First-principles data

compound, symmetry, case, method, E_vac − E_VBM [eV]
AgReO4, "I41/a, #88", "(001) surface, 5.8 Å thick film", PW91, 7.45